Simulation summary

* wurtzite GaN with Zn on 16.7% of the cation sites and Nb on 8.33% of the cation sites, stress-free, one quasi-random Ga36Zn8Nb4N48 cell, lowest unconstrained path found for polarization reversal in 48 formula units: HSE06 on r2SCAN+rVV10 geometries (remark: not checked against measurements) polarization reversal barrier 102.2 meV per formula unit
* low-density amorphous InGaZnO$_{4}$ (5.24 g/cm³), O atom (bonded to 1 In, 1 Ga and 1 Zn; 3.68 Å from the defect) at interstitial H (charge -1; as H on metal; nearest metals In at 1.8 Å, Zn at 2.7 Å, Zn at 2.7 Å, Ga at 2.9 Å and Ga at 3.3 Å): r²SCAN (remark: not checked against measurements; a learned potential made the glass; usually not the lowest form at this charge; without the cell's charged background, about 0.2 eV higher per unit of positive charge; with the core hole its sign may differ) initial-state O 1s core-level binding energy shift relative to the O average in the defect-free film 0.26 eV, initial-state O 1s core-level shift (CLS) from the same atom's binding energy in the pristine structure 0.00 eV
* gaseous TiCl2(NH2), name: amidodichlorotitanium: r2SCAN-D4//ωB97X-D3(BJ) (remark: not checked against measurements) VIE 8.00 eV, adiabatic ionization energy 7.83 eV, vertical EA 0.69 eV, EA_ad 1.08 eV, negative-ion vertical detachment energy 1.66 eV
* Si$_{2}$N$_{2}$O on a Si(001) substrate, Si dangling bond (backed by three Si, a centre of the Pb family) near the interface, 0.8 Å into the Si from interface 1, total charge 0, reaction: Si• + HF → Si-F + H: RPBE (remark: one path at one site in one model; the released atom ends up bonded, not free; an end point may not be fully relaxed; the path dips below its start; not checked against measurements) energy of the reaction-path starting point relative to the neutral dangling bond and HF at infinite separation 0.79 eV
* Cu (Fm-3m), Mg-N pair (Mg on Cu's site and interstitial N), 108-site supercell: RPBE on rescaled r2SCAN geometries (remark: not checked against measurements; only an order of magnitude, with no vibrational entropy) common logarithm of the equilibrium pair formation constant at 100 °C (pairs over the product of unbound solutes, each normalised per host atom, at infinite dilution) 5.7, common logarithm of the equilibrium pair formation constant at 400 °C (pairs over the product of unbound solutes, each normalised per host atom, at infinite dilution) 3.5
* attack of aqueous HO$_{2}$⁻ on the Si model cluster Si(SiH$_{3}$)F$_{2}$-SiH$_{3}$ that splits the Si–Si bond while preserving the anion's O–O linkage, 1 M etchant, 3 more waters treated explicitly, associative channel: r2SCAN-D4/SMD//B3LYP-D4 (remark: this method missed its lab check; rough, as its top isn't a saddle) Gibbs free energy of activation ΔG‡ at 25 °C for the greatest climb from the reactants or any previously reached minimum (whether or not on the path) 66.0 kJ/mol, log₁₀(k$_{TST}$/s⁻¹) per bond (25 °C, [etchant] = 1 M) 1.2
* NbAl3 (I4/mmm), F migration by the interstitial mechanism, in the fastest direction, within the (001) plane, under 1 bar of F2, as if the solution stayed dilute and no compound formed: RPBE + harmonic transition-state theory on rescaled r2SCAN geometries and vibrations (remark: not checked against measurements; a lower path may have been missed; the barrier differs much at the rougher settings that chose the path; beyond the dilute limit, so only a formal value) log10 permeability in atoms/(m·s) at 100 °C 16.3
* H$_{2}$PO$_{4}$⁻-mediated Si–N bond breaking in the Si(NHSiH$_{3}$)$_{2}$F-NHSiH$_{3}$ cluster model of silicon nitride in water, 1 M etchant, 3 more waters treated explicitly, associative channel: PBE0-D3(BJ)/SMD//B3LYP-D4 (remark: this method missed its lab check; ωB97M-V's Si-N barriers are far below those from measured etch rates) ΔG‡(25 °C, largest rise from reactants or any earlier minimum) 39.1 kJ/mol, log₁₀(k$_{TST}$/s⁻¹) per bond (25 °C, [etchant] = 1 M) 5.9
* the aqueous cleavage of the Si-H bond of Si(GeH3)(SiH3)(OH)-H (a cluster model of SiGe) by water, 3 further explicit waters, in pure water, direct path with no adduct: ωB97M-V/SMD//B3LYP-D4 (remark: this method missed its lab check) ΔE‡_elec(gas) contribution to ΔG‡ (25 °C) 99.8 kJ/mol, contribution of implicit solvation to the free energy of activation at 25 °C -28.5 kJ/mol, zero-point vibrational energy (ZPVE) contribution to the Gibbs energy of activation at 25 °C -6.8 kJ/mol, thermal enthalpy component of the free energy barrier at 25 °C -1.0 kJ/mol, ΔG‡ − ΔH‡ at 25 °C (entropic term, −TΔS‡) 44.8 kJ/mol
* gaseous SiFClBrI, name: bromochlorofluoroiodosilane: ωB97X-D3(BJ) Hirshfeld atomic charge of Si 0.34 e, Hirshfeld atomic charge of F -0.18 e, Hirshfeld atomic charge of Cl -0.08 e, Hirshfeld atomic charge of Br -0.06 e, Hirshfeld atomic charge of I -0.02 e
* an isolated pair of neutral Y and Hf atoms, lowest electronic state found, relative to the separate atoms: scalar-relativistic r2SCAN (remark: not checked against measurements) interatomic potential at 0.8 Å 574.2 eV, interatomic potential at 0.9 Å 352.5 eV, interatomic potential at 1 Å 219.9 eV
* Ge_S defect in a free-standing 1T-HfS$_{2}$ monolayer: dielectric-dependent range-separated hybrid r2SCAN (remark: such values missed their lab check) transition level ε(0/-) measured from the VBM 2.23 eV, transition level ε(0/-) measured down from the CBM 0.83 eV, (0/-1) charge transition level relative to the vacuum level -5.27 eV, transition level ε(-/2-) measured from the VBM 2.59 eV, transition level ε(-/2-) measured down from the CBM 0.46 eV, (-1/-2) charge transition level relative to the vacuum level -4.90 eV